DFT results

tetragonal Na3PS4, valence-band holes by r²SCAN + spin-orbit coupling → thermoelectric power at room temperature and a carrier density of 1e+18 cm⁻³ 601 uV/K, thermoelectric power at room temperature and a carrier density of 1e+19 cm⁻³ 404 uV/K, thermoelectric power at room temperature and a carrier density of 1e+20 cm⁻³ 221 uV/K, thermoelectric power at room temperature and a carrier density of 1e+21 cm⁻³ 86 uV/K